Compound & Symmetry & System & Functional & Remark & Result \\
\hline
La₃ScZn₄ & P4/mmm & substitutional Zr on the Sc site, 1 in every 4 substituted & DFT (PBEsol) & - & average DOS within approximately ±0.4 eV of the Fermi level 0.975 states/eV per atom \\
Zr₆Bi₂As & P31m & substitutional Hf on the Zr site (11-fold site), 1 in every 18 substituted & DFT (PBEsol) & - & average DOS within approximately ±0.4 eV of the Fermi level 0.836 states/eV per atom \\
TaCr₂ & Fd3̄m & substitutional Zr on the Cr site, 1 in every 16 substituted & DFT (PBEsol) & - & average DOS within approximately ±0.4 eV of the Fermi level 0.954 states/eV per atom \\
Y₃Cu₄Si₄ & C2/m & - & optB88-vdW & - & average DOS within approximately ±0.4 eV of the Fermi level 0.242 states/eV per atom \\
Ba2MgCu3Sb4 & C222 & Au substituting for Cu (4-fold site), 1 in 9 & r2SCAN meta-GGA & - & average DOS within approximately ±0.4 eV of the Fermi level 0.144 states/eV per atom \\
ScRh4Ga3 & R-3m & Ni substituting for Rh (8-fold site), 1 in 16 & HSE06 hybrid DFT & - & average DOS within approximately ±0.4 eV of the Fermi level 0.241 states/eV per atom \\
HfAu2In & Fm-3m & Mg substituting for In, 1 in 8 & SCAN+rVV10 & - & average DOS within approximately ±0.4 eV of the Fermi level 0.269 states/eV per atom \\
B2 VRu & Pm-3m & Mn substituting for V, 1 in 16 & r²SCAN+rVV10 & - & average DOS within approximately ±0.4 eV of the Fermi level 0.951 states/eV per atom; near-E_F spin polarization 55.92 %; net μ_spin per cell 15.2 μ_B; largest local magnetic moment (spin contribution) 3.883 μ_B \\
Cd4SnSe5 & C2/m & Zn substituting for Cd (site 1 of 2), 1 in 12 & DFT (PBEsol) & - & average DOS within approximately ±0.4 eV of the Fermi level 0.129 states/eV per atom \\
TaSi₂C₃ & Cm & - & DFT (PBEsol) & - & average DOS within approximately ±0.4 eV of the Fermi level 0.272 states/eV per atom \\
LaCu₆In₆ & C2/m & - & r²SCAN+rVV10 & - & average DOS within approximately ±0.4 eV of the Fermi level 0.251 states/eV per atom \\
Ag₁₂AlSn₃ & P4/mmm & substitutional Au on the Ag site (site 1 of 5), 8.33% Au doping & DFT-LDA & doubtful & average DOS within approximately ±0.4 eV of the Fermi level 0.285 states/eV per atom \\
TiPtCu4 & F-43m & - & MS-B86bl & - & average DOS within approximately ±0.4 eV of the Fermi level 0.494 states/eV per atom \\
TiHfCN & P4mm & substitutional O on the C site (site 1 of 3), 1 in every 12 substituted & DFT (PBEsol) & - & average DOS within approximately ±0.4 eV of the Fermi level 0.304 states/eV per atom \\
Pt7PdGe2Si6 & Pm & neutral Ge vacancy (next to 6 Pt and 2 Si), 32-atom cell & AM05 & - & average DOS within approximately ±0.4 eV of the Fermi level 0.259 states/eV per atom \\
L12 Ni3Sn & Pm-3m & V substituting for Sn, 1 in 8 & vdW-DF3-opt1 & - & average DOS within approximately ±0.4 eV of the Fermi level 0.670 states/eV per atom \\
Zr2TiIr2In3 & Amm2 & Ta substituting for Zr, 1 in 6 & r²SCAN+D3(BJ) & - & average DOS within approximately ±0.4 eV of the Fermi level 0.424 states/eV per atom \\
BaSrPtZn & R3m & - & DFT (PBEsol) & - & average DOS within approximately ±0.4 eV of the Fermi level 0.724 states/eV per atom \\
NbRuIr2 & P4/mmm & - & r2SCAN meta-GGA & - & average DOS within approximately ±0.4 eV of the Fermi level 0.657 states/eV per atom \\
Sn₅Te₆ & C2/m & - & optB88-vdW & - & average DOS within approximately ±0.4 eV of the Fermi level 0.532 states/eV per atom \\
ScTiSnN & P63mc & - & AM05 & - & average DOS within approximately ±0.4 eV of the Fermi level 0.517 states/eV per atom \\
Y3Ir2RhZn3 & P-62m & - & DFT-LDA & - & average DOS within approximately ±0.4 eV of the Fermi level 0.492 states/eV per atom \\
Fe₄Co₅Ni₇ & P2/m & substitutional Cr on the Fe site (site 4 of 4), 1 in every 8 substituted & r2SCAN meta-GGA & - & average DOS within approximately ±0.4 eV of the Fermi level 0.717 states/eV per atom; near-E_F spin polarization -44.50 %; largest local magnetic moment (spin contribution) 3.119 μ_B \\
Pd & Fm-3m & Hf substituting for Pd, 1 in 27 & MS-PBEl & - & average DOS within approximately ±0.4 eV of the Fermi level 1.398 states/eV per atom \\